DFT (r2SCAN) predicts that an O atom (bonded to 4 In; 3.34 Å from the defect) at interstitial H (charge -1; as a hydroxyl; nearest metals In at 2.4 Å, In at 2.5 Å, In at 2.7 Å, In at 2.9 Å and In at 2.9 Å) in amorphous In2O3 (remark: not checked against measurements; a learned potential made the glass; it may ionize in a larger cell; metals trap two of the electrons, and in HSE06 such forms are almost never as stable as charge +1; includes a lasting rearrangement of the glass; without the cell's charged background, about 0.2 eV higher per unit of positive charge; with the core hole its sign may differ) has an initial-state O 1s binding-energy shift (relative to its element's mean in the defect-free film) of 0.39 eV and an initial-state O 1s binding-energy shift (relative to the same atom without the defect) of 0.03 eV.
PW6B95-D3(BJ)//ωB97X-D3(BJ) gives the gas-phase oxidative addition PtCl2(CO)2 + HF → PtHCl2F(CO)2 (remark: the same calculation in ωB97M-V missed its lab check on transition metals' reaction enthalpies) a reaction enthalpy at 298 K of 182.0 kJ/mol.
r2SCAN+rVV10 gives GaN(10-10) with OH singly capping each uppermost Ga and H singly capping each uppermost N, at an adsorbed HCl loading of 4.1 per nm² (0.99 nm² cell) (remark: a rebuilt layer, which a real surface needn't reach) a mean Bader charge (added Cl bonded to 1 Ga) of -0.63 e and a mean Cl-Ga bond length (added Cl bonded to 1 Ga) of 2.187 Å.
r2SCAN + transition-state theory with r2SCAN vibrations gives the Si adatom on the terminating Si layer of C11b-phase MoSi2(101) (ideal cut, lowest-energy termination) (remark: this method missed its lab check on pure metals' adatoms; this ideal face wouldn't be stable in equilibrium) a log10 of the defect's own diffusion coefficient in cm²/s at 300 °C (across [010]) of -6.8.
DD-PBE0 on HSE06 geometries gives Ga at the Si position paired with Ga at the Si position (Ga_Si–Ga_Si) in zinc blende GeSi (F-43m, #216) (an ordered alloy, charge -1, spin 1/2, about C2v symmetry, nucleus: Si with 4 Ge at 2.39 to 2.41 Å, 6.1 Å from the atom with the most spin, mean of 4 alike) (remark: the cell is far too small for this state; the isotropic part lacks core polarization) an isotropic ²⁹Si hyperfine coupling a of -0.96 MHz and an axial ²⁹Si hyperfine coupling b (A∥ = a + 2b) of -1.49 MHz.
HSE06 on r2SCAN geometries predicts that an extra Ge atom in amorphous sp²-bonded BN (mean over cells' lowest sites) (remark: not checked against measurements; the glass is a bond-switching model; the guest binds to a flaw of the glass in some cells) has a transition level above valence band (+2/0) of 1.21 eV.
DFT (r2SCAN) gives a Zn atom (bonded to 4 O; to 5 O without the defect; 2.37 Å from the defect) at an O vacancy (charge +2; the missing O was bonded to 1 Ga and 3 Zn; nearest metals Zn at 2.3 Å, Zn at 2.4 Å, Zn at 2.5 Å, Ga at 3.1 Å and Zn at 3.4 Å) in non-crystalline Ga-Zn oxide of metal composition Ga:Zn = 1:5 (remark: such values missed their lab check; a learned potential made the glass; includes a lasting rearrangement of the glass) a quadrupole coupling C_Q of ⁶⁷Zn of 19.7 MHz and a field-gradient asymmetry η of 0.40.
HISS gives Pd on Ti's site in tetragonal SrTiO3 (I4/mcm) (net spin 0 μB at charge 0 and 1 μB at charge -1) (remark: depends on the cell's size; may include a distortion of the host itself; from an extrapolated curve; such barriers missed their lab check, and real ones can be far lower) a classical capture barrier from the configuration-coordinate curves (electron capture at charge 0) of 0.00 eV.
r2SCAN+rVV10 gives a neutral Se atom on Ge's site in adsorbate-free Ge(001)-(2×1) strained biaxially by −3.0% in the surface plane (1.20 nm² cell) a mean length of the Se atom's bonds to the host (in the ninth atomic layer) of 2.58 Å.
r2SCAN+rVV10//rev-vdW-DF2 gives the reaction Sc(Me-amd)Cp2* → Sc(CH3NC(CH3)NCH2)Cp2* + H* on Al/Sc-terminated Al3Sc(111) precovered with 2.0 (Cp) per nm² (2.03 nm² cell, Me-amd: N,N'-dimethylacetamidinate) (remark: the same calculation in rev-vdW-DF2 missed its lab check on clean surfaces' barriers) an activation barrier from the adsorbed reactant of 1.22 eV and an energy of the transition state less that on the clean surface, both relative to the gas of 0.13 eV.
rev-vdW-DF2 gives the RhCl(CO)2* + O* → RhCl(CO)* + CO2* step on the (100) surface of Rh (remark: this method missed its lab check; the saddle is only one stage's, and another may be higher; a lower path, on which other bonds change too, may exist; DFT didn't follow the whole path) an activation barrier from the separately adsorbed reactants of 1.31 eV.
DFT (r2SCAN) predicts that a Cr interstitial (Cr_i) in ferroelectric lithium niobate (R3c, #161) (remark: a lower state may be missing; the guest may have taken a host atom's site; this charge state isn't settled) has a local moment on the Cr atom (charge +5, in its PAW sphere) of 1.07 μB and a local moment on the Cr atom (charge +4, in its PAW sphere) of 1.87 μB.
transition-state theory on RPBE//r2SCAN+rVV10 gives the reaction O-AsCl2* + H2O → O-AsCl(OH)* + HCl (co-reactant's ligand exchange; following O-H* + AsCl3 → O-AsCl2* + HCl; the grafted As is bonded to one O of the surface) on OH-terminated α-cristobalite SiO2(101) with 4.9 OH nm⁻² as single silanols (1.63 nm² cell) (remark: r2SCAN+rVV10 missed its lab check on barriers; a higher saddle may lie on the way) a log10 of the rate constant of crossing the barrier in s⁻¹ (from the adsorbed state, 300 °C) of 3.4 and a log10 of the rate constant of crossing the barrier in s⁻¹ (from the adsorbed state, 400 °C) of 4.7.
transition-state theory on r2SCAN+rVV10 predicts that one Ar atom on free-standing monolayer 1H-MoS2 with two S vacancies, one in each face and as close as they can be (remark: not checked against measurements; bonds of the sheet break open; new bonds form within the sheet; rough, by a factor of ten or more; no tunnelling) has a log10 of the rate of crossing the barrier through the sheet in s⁻¹ (per opening, from the gas at 1 bar, 25 °C) of -100.0, a log10 of the prefactor for crossing the barrier through the sheet in s⁻¹ (per opening, from the gas at 1 bar, 25 °C) of 5.5, a log10 of the rate of crossing the barrier through the sheet in s⁻¹ (per opening, from the gas at 1 bar, 400 °C) of -41.0 and a log10 of the prefactor for crossing the barrier through the sheet in s⁻¹ (per opening, from the gas at 1 bar, 400 °C) of 5.7.
HSE06-D3(BJ)//r2SCAN+rVV10 predicts that the etch step (*N)3SiF + H(g) → (*N)2SiF• + *NH (H• breaking the Si-N back bond, from the N side) on amorphous Si3N4 surface bearing 4.3 fluorine atoms and 4.3 NH groups per square nanometer (at a site with one Si that starts bonded to F at 1.58, N at 1.73, N at 1.77 and N at 1.80 Å, whose 1.73 Å bond breaks, 1.16 nm² cell) (remark: not checked against measurements; its edge-sharing tetrahedra may be unusually reactive; one patch of a glass that a learned potential made; one site of one small amorphous model; other bonds change too; the surface is metastable, as it has a lower form) has a reaction energy (from the separated reactants to the product) of 1.07 eV.
harmonic transition-state theory on r2SCAN+rVV10//rev-vdW-DF2 predicts that the bond-breaking step CH3OH* → CH2OH* + hydrogen adatom on molybdenum (321) with a preadsorbed CO density of 9.0 nm⁻² (1.11 nm² cell) (remark: the same calculation in rev-vdW-DF2 missed its lab check on clean surfaces' barriers; the layer has a lower arrangement that the search missed; the search may have missed a lower arrangement of the layer) has a log10 of the forward rate constant in s⁻¹ (200 °C) of 0.5, a log10 of the forward rate constant in s⁻¹ (300 °C) of 2.5 and a log10 of the forward rate constant in s⁻¹ (400 °C) of 4.0.
r2SCAN+rVV10 predicts that N-doped tetragonal (P42/nmc) Hf0.5Zr0.5O2 with N on 3.12% of anion sites and charge-compensating O vacancies on 1.56% of O sites (clamped to the polar phase's (001) plane at -2% biaxial strain, in its own lowest orientation, one quasi-random Hf16Zr16O61N2 cell) has an effective coordination number of Hf of 6.7, a mean bond length of Hf of 2.123 Å, an effective coordination number of Zr of 6.8, a mean bond length of Zr of 2.149 Å, an effective coordination number of O of 3.4 and a mean bond length of O of 2.136 Å.
harmonic transition-state theory on r2SCAN+rVV10//rev-vdW-DF2 gives Br transfer to the surface (WBr5* → WBr4* + Br*) on the Si-terminated (112) slab of tetragonal WSi2 with a preadsorbed I layer of 5.6 atoms nm⁻² (1.24 nm² cell) (remark: the same calculation in rev-vdW-DF2 missed its lab check on clean surfaces' barriers; the surface itself rearranges; the layer has a lower arrangement that the search missed; the layer rearranges into a higher form than its reference, and a lower one may exist; may include a further rebuilding of the surface; may be too fast, as any rise to the separated fragments isn't counted) a log10 of the forward rate constant in s⁻¹ (200 °C) of 9.8, a log10 of the forward rate constant in s⁻¹ (300 °C) of 10.2 and a log10 of the forward rate constant in s⁻¹ (400 °C) of 10.5.
rev-vdW-DF2 predicts that AlCl3F adsorbed on Al/Ru-terminated RuAl(110) has a shortest bond from adsorbate Cl to surface Ru of 2.56 Å, a shortest bond from adsorbate F to surface Al of 2.03 Å, a longest Al-Cl bond length within the adsorbate of 2.18 Å and a Al-F bond length within the adsorbate of 1.74 Å.
G0W0@ωB97X-D3(BJ)//ωB97X-D3(BJ) predicts that gaseous AlH(NEtMe2) (name: (ethyldimethylamine)hydridoaluminium) (remark: not checked against measurements) has a binding energy of occupied level 14 (counted from the highest, with levels of like energy grouped) of 22.1 eV, a binding energy of occupied level 15 (counted from the highest, with levels of like energy grouped) of 23.7 eV, a binding energy of occupied level 16 (counted from the highest, with levels of like energy grouped) of 24.9 eV and a binding energy of occupied level 17 (counted from the highest, with levels of like energy grouped) of 29.6 eV.
r2SCAN ΔSCF gives N at the O position paired with Ta at the Hf position (N_O–Ta_Hf) in HZO (Pc, #7) (polar orthorhombic phase, Hf and Zr in alternate (001) planes, charge 0, on the O site with 2 Hf at 2.13 to 2.25 Å and 2 Zr at 2.13 to 2.26 Å, atom: N with 1 Ta at 1.97 Å, 2 Zr at 2.12 to 2.23 Å, 1 Hf at 2.25 Å and 2 O at 2.50 to 2.51 Å, part of the defect) (remark: such values missed their lab check) a core-level N 1s binding-energy shift (relative to N on O's site at charge -1) of 0.55 eV, an initial-state part of the N 1s shift (relative to N on O's site at charge -1) of 0.60 eV and a final-state (screening) part of the N 1s shift (relative to N on O's site at charge -1) of -0.05 eV.
r2SCAN on HSE06 geometries predicts that N on O's site next to N on O's site in InGaZnO4 (P2/m) (Ga and Zn ordered in rows, charge +1, spin 1/2, on the O site with 2 Ga and 2 Zn at a mean 1.99 Å and the O site with 2 Ga and 2 Zn at a mean 1.99 Å, about C2h symmetry, nucleus: O with 1 Zn at 2.01 Å and 3 In at 2.17 to 2.20 Å, 3.44 Å from the atom with the most spin, mean of 4 alike) has a quadrupole coupling eQVzz/h of ¹⁷O of -1.13 MHz and a net spin on the atom (in its Voronoi cell) of 0.005 electrons.
DFT (r2SCAN) gives a Ga atom (neighbours O at 1.79, 1.82 and 1.84 Å; H at 1.63 Å; nearest metal In at 3.06 Å; 1.63 Å from the defect) at interstitial H (charge -1; as H on metal; nearest metals Ga at 1.6 Å, In at 1.9 Å, Ga at 2.9 Å, Ga at 3.3 Å and In at 3.6 Å) in amorphous In-Ga oxide (In:Ga = 1:2) (remark: such values missed their lab check; a learned potential made the glass; usually not the lowest form at this charge) a quadrupole coupling C_Q of ⁷¹Ga of 15.6 MHz and a field-gradient asymmetry η of 0.27.
DFT (r2SCAN) predicts that diffusion of the pair of substitutional Si and a vacancy on Ta sites along the (0001) twin boundary in WC-type TaN (remark: not checked against measurements; not relaxed in its magnetic state) has a migration barrier in the easiest direction minus the bulk's of 0.02 eV and a migration barrier in the easiest direction minus the bulk's, plus the segregation energy of -0.98 eV.